{"formula": "methylated a-SiO₂ slab modeling SiOCH, bearing 2.8 Si-CH₃ groups and 1.4 OH groups per nm²", "case": "reaction OH* + PhPO3H2 → C6H6O3P* + H2O (PhPO3H2 = phenylphosphonic acid), surface cell area 1.45 nm², p = 10 Pa", "xc": "transition-state theory on ωB97M-V//r2SCAN+rVV10", "remark": "r2SCAN+rVV10 missed its lab check on sticking probabilities; one patch of a glass that a learned potential made; the slab may have a lower form", "Arrhenius activation energy of the reaction from the adsorbed state (250 °C) [eV]": 1.97, "log10 of the rate constant of the reaction from the adsorbed state in s⁻¹ (250 °C)": -5.8, "log10 of the reaction probability per collision (250 °C)": -11.8}